| Crystal | Symmetry | System | Method | Remark | Result |
|---|---|---|---|---|---|
| CoCuGeSi | Pmn21 | (010) surface, 11.3 Å film | WC | - | density of states within about 0.2 eV of the Fermi level 0.615 states/eV per atom |
| NbSe2 | P63/mmc | - | SCAN | - | density of states within about 0.2 eV of the Fermi level 0.878 states/eV per atom |
| LiFeAs | P4/nmm | (100) surface plane, 5.7 Å thick | DFT-PBE | - | density of states within about 0.2 eV of the Fermi level 0.615 states/eV per atom; spin polarisation near the Fermi level -20.88 %; largest spin moment on one atom 1.775 μB |
| TiAlO₃ | R3c | (112̄0)-oriented surface, 7.4 Å thick film | DFT (LDA) | - | density of states within about 0.2 eV of the Fermi level 0.432 states/eV per atom; spin polarisation near the Fermi level 90.29 %; largest spin moment on one atom 0.718 μB |
| SrAgNiAs<sub>2</sub> | I-4m2 | - | DFT-PBEsol | - | density of states within about 0.2 eV of the Fermi level 0.369 states/eV per atom; shear modulus (Hill average) 29.84 GPa; Young's modulus (Hill average) 79.70 GPa; elastic constant C11 128.4 GPa; elastic constant C12 51.88 GPa; elastic constant C13 64.92 GPa |
| NaTl-type LiZn | - | (111) surface plane, 7.1 Å thick | revPBE | doubtful: the k-mesh, or the interpolation on it, may be too coarse | density of states within about 0.2 eV of the Fermi level 0.310 states/eV per atom |
| CoNiSi<sub>2</sub> | Pmc2<sub>1</sub> | - | DFT (LDA) | - | density of states within about 0.2 eV of the Fermi level 0.335 states/eV per atom |
| HfZrCN | R3m | (11-20) surface plane, 6.5 Å thick | DFT-PBEsol | - | density of states within about 0.2 eV of the Fermi level 0.481 states/eV per atom |
| RuCuAl<sub>4</sub> | R-3m | - | DFT-PBE | - | density of states within about 0.2 eV of the Fermi level 0.383 states/eV per atom |
| RhCuAl<sub>4</sub> | I422 | (100) surface plane, 11.9 Å thick | DFT-PBEsol | - | density of states within about 0.2 eV of the Fermi level 0.448 states/eV per atom |
| PdAl<sub>2</sub> | Fm-3m | - | DFT-PBEsol | - | density of states within about 0.2 eV of the Fermi level 0.384 states/eV per atom; mean Fermi velocity 10.60 10⁵ m/s |
| CoNiIn<sub>2</sub> | P4/mmm | (110) surface plane, 4.4 Å thick | DFT-PBEsol | - | density of states within about 0.2 eV of the Fermi level 1.212 states/eV per atom; spin polarisation near the Fermi level -41.68 %; largest spin moment on one atom 1.210 μB |